First-principles data

4-layer stack of WSi2N4 in AbBcBbA BcCaCcB CaAbAaC BcCaCcB stacking, stacking written from the bottom layer up, anion sites capitalized; HSE06 on r2SCAN+rVV10 geometries (remark: not checked against measurements); zone-center VBM energy with the top-side vacuum level set to zero: -5.420 eV; projected weight of the highest-energy valence band state on layer 1 from the bottom: 90 %; projected weight of the highest-energy valence band state on layer 2 from the bottom: 10 %; projected weight of the highest-energy valence band state on layer 3 from the bottom: 0.00 %; projected weight of the highest-energy valence band state on layer 4 from the bottom: 0.00 %; CBM at K vs. vacuum (top surface): -2.955 eV
surface reaction MoO2Cl2_ads → MoO2Cl_ads + Cl_ads on Mo(110) with 3.6 × 10¹⁴ cm⁻² of preadsorbed C2H5, surface cell area 1.12 nm²; harmonic transition-state theory on RPBE//rev-vdW-DF2 (remark: the layer rearranges into a higher form than its reference, and a lower one may exist; it may split as it lands; no saddle, and the path may rise further; may be too fast, as any rise to the separated fragments isn't counted); lg(k_fwd/s⁻¹) at 200 °C: 10.4; lg(k_fwd/s⁻¹) at 300 °C: 10.8; lg(k_fwd/s⁻¹) at 400 °C: 11.1
Ga7AlAs8 (F-43m, No. 216), Mn_i defect, ordered structure, atoms exchanged with the bulk elements; DFT-HSE06 (remark: a lower state may be missing; a hybrid suits this metal reservoir poorly; not checked against measurements); E_form (EF at midgap): 1.07 eV; preferred defect charge q with the electron chemical potential at mid-gap: 2 e; E_f(q = +2, EF = E_VBM): -0.41 eV; E_f(q = +1, EF = E_VBM): 0.71 eV
sapphire (aluminum(III) oxide), (Ca_Al + Hf_Al) complex, charge +1, spin 1/2, about C1 symmetry, nucleus: Al with 6 O at 1.80 to 2.01 Å, 1.97 Å from the atom with the most spin; r2SCAN on HSE06 geometries; ²⁷Al quadrupolar coupling constant: 4.58 MHz; N↑ − N↓ in the atom's Voronoi cell: -0.007 electrons
surface reaction Rh(acac)(CO)2* → Rh(CH3C(O)CHC(CH2)O)(CO)2* + H* on the Rh(211) surface carrying 7.9 preadsorbed O per square nanometre, 1.78 nm² cell, acac: acetylacetonate; r2SCAN+rVV10//rev-vdW-DF2 (remark: the same calculation in rev-vdW-DF2 missed its lab check on clean surfaces' barriers; the layer rearranges into a higher form than its reference, and a lower one may exist; the slab's lower magnetic state isn't used); transition-state energy relative to the gas-phase reactant: -1.12 eV
As vacancy near the pseudomorphic In0.5Al0.5As/In0.5Ga0.5As(001) interface, distance into In0.5Al0.5As from interface 1: 2.2 Å, first coordination shell of 2 Al and 2 In; DFT-HSE06 (remark: one site in one model); net spin polarization N↑ − N↓ in charge state -2: 1 Bohr magnetons; closest Al···In approach across the vacancy at charge state -2: 2.74 Å; Hirshfeld spin on the main spin-bearing atom, Al, q = -2: 0.20 Bohr magnetons
cyclo[C(CH2CH2)CHCHCHCH]_ad + O_ad → cyclo[C(CH2CH)CHCHCHCH]_ad + OH_ad on the (100) surface of Ir; harmonic transition-state theory on RPBE//rev-vdW-DF2; log10 of the reverse rate coefficient in s⁻¹ per surface site at 300 °C, for unit coverages of the reacting species: 2.8
gas-phase reaction Rh(iPr-amd)(chd) + H2 → RhH(chd) + HiPr-amd, chd: 1,3-cyclohexadiene, iPr-amd: N,N'-diisopropylacetamidinato; transition-state theory on CCSD(T)//PBE0-D3(BJ) (remark: not checked against measurements; the saddle lies below the separated products; oxidative addition wasn't searched); lg(k′/s⁻¹) at 400 °C and 100 Pa coreactant partial pressure, pseudo-first-order: -1.5
amorphous In-Ga oxide (In:Ga = 1:1), O atom (of a hydroxyl; neighbours Ga at 2.09 Å (which has 4 O), In at 2.40 Å (6 O), In at 2.40 Å (6 O); H at 0.973 Å; 0.97 Å from the defect) at interstitial H (charge -1; as a hydroxyl; nearest metals Ga at 2.6 Å, In at 2.6 Å, In at 2.6 Å, Ga at 3.1 Å and In at 3.2 Å); DFT-r2SCAN (remark: not checked against measurements; a learned potential made the glass; it may ionize in a larger cell; metals trap two of the electrons, and in HSE06 such forms are almost never as stable as charge +1; includes a lasting rearrangement of the glass; without the cell's charged background, about 0.2 eV higher per unit of positive charge; with the core hole its sign may differ); O 1s BE shift (initial state only) vs. mean O BE of the defect-free film: 0.27 eV; initial-state chemical shift of the O 1s XPS binding energy from the same atom's defect-free value: -0.17 eV
MoS2 (2H polytype, P63/mmc) containing 7.7×10²⁰ Fe atoms per cm³ on 4.17% of its Mo lattice sites, bulk, neutral dopants in a periodic supercell, pristine r2SCAN+rVV10 lattice constants, C2v site symmetry, SOC neglected; LAK on r2SCAN+rVV10 geometries (remark: not checked against measurements; another form is close in energy, and other methods may prefer it; other states lie between the host-like edges); calculated dopant-induced band-gap change ΔEg between host-derived band edges: 0.021 eV
magnesium monoxide, Au_Mg defect, charge 0, spin 1/2, about D4h symmetry, nucleus: Mg with 6 O at 2.04 to 2.11 Å, 4.24 Å from the atom with the most spin, mean of 4 alike; DFT-HSE06 (remark: the isotropic part lacks core polarization); ²⁵Mg Fermi contact term a_iso: -3.07 MHz; anisotropic ²⁵Mg hyperfine coupling constant b (A∥ = a + 2b): -0.44 MHz
CH3 adsorbate on the NiAl(110) slab with mixed Al–Ni termination and a pre-existing adlayer of 3.2 PF3 units per nm², surface cell area 0.94 nm²; rev-vdW-DF2 (remark: this method missed its lab check on clean surfaces); adsorption energy ΔE_ads (exothermic negative): -1.75 eV; change in E_ads with respect to the pristine surface (positive = less strongly bound): -0.07 eV